First-principles data

When O vacancy with added N near the amorphous Hf₀.₅Zr₀.₅O₂/amorphous SiO₂ interface (1.2 angstroms inside the Hf₀.₅Zr₀.₅O₂ (amorphous) from interface 1) is calculated with HSE06 hybrid DFT (remark: one site in one model; the passivant doesn't stay bonded at the defect; the defect moves or rebonds away from this site; includes a wider rearrangement of the stack; an unsure charge correction; this method missed its lab check), the transition level above valence band of amorphous Hf0.5Zr0.5O2 (+5/+4) is 1.60 eV.